Computed values

formula & system & method & remark & shortest edge of the pseudocubic cell [Å] & middle edge of the pseudocubic cell [Å] & longest edge of the pseudocubic cell [Å] \\
\hline
Mg-doped polar orthorhombic Hf$_{0.5}$Zr$_{0.5}$O$_{2}$ (Pca2₁) with Mg on 3.12% of cation sites and charge-compensating vacancies on 1.56% of O sites & in-plane cell vectors of the polar phase's (001) plane scaled by +3% biaxial strain, own orientation of lowest energy, one special quasi-random Zr$_{16}$Hf$_{15}$MgO$_{63}$ cell & DFT-r2SCAN & not checked against measurements & 4.974 & 5.201 & 5.416 \\
antipolar orthorhombic Pbca ZrO$_{2}$ with a neodymium cation fraction of 6.25% and a compensating oxygen-vacancy concentration of 1.56% of O sites & in-plane cell vectors of the polar phase's (111) plane scaled by +2% biaxial strain, own orientation of lowest energy, one special quasi-random Zr$_{30}$Nd$_{2}$O$_{63}$ cell & DFT-PBEsol & not checked against measurements & 5.097 & 5.143 & 5.305 \\
La-doped polar orthorhombic HfO$_{2}$ (Pca2₁) with La on 12.5% of cation sites and charge-compensating vacancies on 3.12% of O sites & in-plane cell vectors of the polar phase's (111) plane scaled by 0% biaxial strain, own orientation of lowest energy, one special quasi-random Hf$_{28}$La$_{4}$O$_{62}$ cell & DFT (LDA) & not checked against measurements & 5.059 & 5.103 & 5.199 \\
antipolar orthorhombic (Pbca) Hf0.5Zr0.5O2 with Ba on 3.12% of the cation sites and compensating vacancies on 1.56% of the O sites & clamped to the polar phase's (111) plane at +2% biaxial strain, in its own lowest orientation, one quasi-random Zr16Hf15BaO63 cell & DFT (LDA) & not checked against measurements & 5.034 & 5.086 & 5.259 \\
Sr:ZrO$_{2}$, monoclinic P21/c, with Sr on 3.12% of cation sites, compensating V_O on 1.56% and uncompensated V_O on 3.12% of O sites & fully relaxed Zr$_{31}$SrO$_{61}$ supercell, one special quasi-random structure & DFT-r2SCAN & not checked against measurements & 5.154 & 5.236 & 5.321 \\
P21/c monoclinic Hf$_{0.5}$Zr$_{0.5}$O$_{2}$ with cation-site Sc (6.25%) and anion-site Cl (3.12%) & fully relaxed Hf$_{15}$Zr$_{15}$Sc$_{2}$O$_{62}$Cl$_{2}$ supercell, one special quasi-random structure & DFT-PBEsol & not checked against measurements & 5.123 & 5.238 & 5.251 \\
ZrO$_{2}$ with the antipolar Pbca structure & 0% biaxial strain relative to the polar phase's (011) plane, lowest-energy orientation for this phase & r²SCAN+rVV10 & not checked against measurements & 5.033 & 5.086 & 5.271 \\
polar orthorhombic (Pca21) ZrO2 with In on 6.25% of the cation sites and compensating vacancies on 1.56% of the O sites & clamped to the polar phase's (111) plane at 0% biaxial strain, in its own lowest orientation, one quasi-random Zr30In2O63 cell & DFT-r2SCAN & not checked against measurements & 5.080 & 5.109 & 5.293 \\